r²SCAN gives Sc<sub>5</sub>Ir<sub>4</sub>Cu intermetallic in No. 123 a modulus of rigidity (G) of 76.1 GPa, a tensile modulus of 196 GPa, a Poisson's ratio of 0.29, a density of 10.5 g/cm³, an inverse volume compressibility of 154 GPa and a universal anisotropy index A^U of 0.04.

r²SCAN predicts that Ag<sub>4</sub>ZnAl intermetallic in No. 65 has a modulus of rigidity (G) of 23.8 GPa, a tensile modulus of 66.4 GPa, a Poisson's ratio of 0.40, a density of 8.94 g/cm³, an inverse volume compressibility of 107 GPa and a universal anisotropy index A^U of 23.

r²SCAN predicts that the gallium chromium selenide Ga<sub>6</sub>Cr<sub>4</sub>Se<sub>15</sub> in No. 8 has a modulus of rigidity (G) of 25.4 GPa, a tensile modulus of 64.3 GPa, a Poisson's ratio of 0.27, a density of 5.09 g/cm³, an inverse volume compressibility of 45.1 GPa and a universal anisotropy index A^U of 0.32.

r²SCAN predicts that Ti<sub>6</sub>GeSb<sub>2</sub> in No. 189 has a modulus of rigidity (G) of 60.6 GPa, a tensile modulus of 157 GPa, a Poisson's ratio of 0.29, a density of 6.19 g/cm³, an inverse volume compressibility of 126 GPa and a universal anisotropy index A^U of 0.08.

r²SCAN gives the magnesium titanium oxide Mg<sub>6</sub>TiO<sub>8</sub> in No. 225 a modulus of rigidity (G) of 109 GPa, a tensile modulus of 263 GPa, a Poisson's ratio of 0.20, a density of 3.57 g/cm³, an inverse volume compressibility of 148 GPa and a universal anisotropy index A^U of 0.20.

r²SCAN gives the barium fluoride BaF<sub>3</sub> in No. 11 a modulus of rigidity (G) of 21.5 GPa, a tensile modulus of 56.4 GPa, a Poisson's ratio of 0.31, a density of 5.23 g/cm³, an inverse volume compressibility of 45.5 GPa and a universal anisotropy index A^U of 2.7.

r²SCAN gives NiAs-type AlP in No. 194 a modulus of rigidity (G) of 56.8 GPa, a tensile modulus of 146 GPa, a Poisson's ratio of 0.29, a density of 3.01 g/cm³, an inverse volume compressibility of 114 GPa and a universal anisotropy index A^U of 0.51. In experiments on AlP (F-43m), the density is 2.42 g/cm³ and the bulk modulus is 95 GPa.

r2SCAN+rVV10 gives the chromium vanadium telluride CrVTe<sub>4</sub> in No. 12 a modulus of rigidity (G) of 18.4 GPa, a tensile modulus of 47.6 GPa, a Poisson's ratio of 0.30, a density of 6.55 g/cm³, an inverse volume compressibility of 37.4 GPa and a universal anisotropy index A^U of 1.1.